Simulation summary

Task: estimate the HSE result for Tl2CdBr3Cl (space group Immm).
Answer: theoretical band gap 3.17 eV

Q: What does r²SCAN give for NaCu4F8 (space group C2/m)?
A: The energy of formation is -1.85 eV/atom.

Q: What does r²SCAN+rVV10 give for 1T-NbTe2 (space group P-3m1)?
A: The shear modulus is 24.8 GPa, the Young's modulus is 60.0 GPa, the Poisson ratio is 0.21, the density is 7.09 g/cm³, the hydrostatic bulk modulus is 29.8 GPa and the universal anisotropy index is 2.0.
In the lab, NbTe2 (hexagonal) shows a density of 7.62 g/cm³.

Task: estimate the r²SCAN result for HfPd2Cu (space group Pmmn).
Answer: states at Fermi level with spin-orbit coupling 0.40 per eV per atom

Task: estimate the r²SCAN+U result for Nd2CuGe2O8 (space group Cm).
Answer: energy of formation -2.56 eV/atom

Q: What does r²SCAN+rVV10 give for MnGeAsO (space group P4/nmm) (remark: elastically unstable)?
A: The density is 5.50 g/cm³.

Q: What does HSE give for Ga4Sb2O9 (space group Pbam)?
A: The theoretical band gap is 4.05 eV.

Task: estimate the r²SCAN+U+rVV10 result for MnBrF (space group P21/m).
Answer: electron mass within layers 0.42 m_e, electron density of states mass 0.41 m_e, effective density of conduction states at 300 K 6.7e+18 per cm³, distance to the next conduction band of its spin 0.59 eV, hole mass 1.4 m_e and hole mass within layers 0.96 m_e

Task: estimate the r²SCAN+rVV10 result for La5InS4 (space group I4/m).
Answer: volume 27.2 Å³/atom

Task: estimate the r²SCAN+U result for FrBa2Cr2F11 (space group I4/mmm).
Answer: volume 17.4 Å³/atom

Q: What does r²SCAN+rVV10 give for In3AsSe2S (space group Pmn21)?
A: The bulk over shear modulus is 2.10, the longitudinal sound speed is 3.15 km/s, the transverse sound speed is 1.70 km/s, the mean sound speed is 1.90 km/s, the Debye temperature is 185 K and the minimum lattice thermal conductivity is 0.39 W/(m K).

Task: estimate the r²SCAN result for Cs2ThPu3O12 (space group C2/m).
Answer: net moment 0.33 μB/atom